Computed values

Crystal & Space group & System & Theory & Result \\
\hline
cubic MnCo2 & #227 & using the TiCo2 cell parameters & PBEsol & density of states within about 0.2 eV of the Fermi energy 1.106 states/eV per atom; spin polarisation near the Fermi level -57.28 %; GH 67.51 GPa; Young's modulus (Voigt–Reuss–Hill average) 179.8 GPa; elastic stiffness coefficient c11 234.7 GPa; elastic stiffness coefficient c12 149.3 GPa \\
trigonal CaYZn2Ga2 & #164 & -1% isotropic strain within the (0001) plane & r²SCAN & density of states within about 0.2 eV of the Fermi energy 0.388 states/eV per atom; elastic strain energy 2.296 meV atom⁻¹; mean in-plane stress σ∥ (positive = tensile) -1.651 GPa \\
SnMo2S4Te2 & Cm & - & LDA & density of states within about 0.2 eV of the Fermi energy 0.216 states/eV per atom \\
triclinic CuClI & #2 & +1.5% strain applied along the [100] axis & r2SCAN+D3(BJ) & density of states within about 0.2 eV of the Fermi energy 0.552 states/eV per atom; elastic strain energy 0.140 meV atom⁻¹; uniaxial stress (+ tensile, − compressive) 0.252 GPa \\
tetragonal ZnMn4Se2Te3 & #119 & - & PBEsol & density of states within about 0.2 eV of the Fermi energy 0.391 states/eV per atom; spin polarisation near the Fermi level -42.67 %; maximum local spin moment 4.257 μB \\
BaVNiP2 & I-4m2 & -1% biaxial strain in the (001) plane & PBEsol & density of states within about 0.2 eV of the Fermi energy 0.491 states/eV per atom; spin polarisation near the Fermi level 48.96 %; maximum local spin moment 0.916 μB; magnetocrystalline anisotropy K per atom (K > 0 for an easy axis) -0.001 meV atom⁻¹; Ku -0.010 MJ/m³; orbital moment m_orb of the most strongly magnetic element -0.004 μB \\
orthorhombic MoRu3 & #25 & - & PBEsol & density of states within about 0.2 eV of the Fermi energy 0.901 states/eV per atom; avg. Fermi velocity vF 4.606 10⁵ m/s \\
Pt3AgCu4 & Pmm2 & -2% uniaxial strain along [010] & r²SCAN & density of states within about 0.2 eV of the Fermi energy 0.448 states/eV per atom; elastic strain energy 0.994 meV atom⁻¹; uniaxial stress (+ tensile, − compressive) -1.231 GPa \\